Calculations on the band of the antisymmetric Si-H stretch of SiH2 bonded to C and Si (one mode per cell) at the reacting site before the step SiH2CH3* → SiH* + CH4(g) (at two bonded surface atoms (Si-SiH2CH3 and Si-H)) on otherwise H-terminated Si(110) (1.3 nm² surface cell) with r2SCAN+rVV10 (remark: not checked against measurements; this method's intensities are noisy on Si and Ge, and weak ones by twofold or more) yield an integrated IR absorption intensity per cell, polarised along the surface normal of 0.0 km/mol.
Calculations on the gas-phase dissociative electron attachment e⁻ + Mo(CO)(PH3) → Mo(CO)⁻ + PH3 with CCSD(T)//ωB97X-D3(BJ) (remark: not checked against measurements; some of this molecule's thresholds have a large triples correction; a ground state's spin is unsure; the neutral has a lower form) yield a thermodynamic threshold (T = 0 K) of 0.14 eV.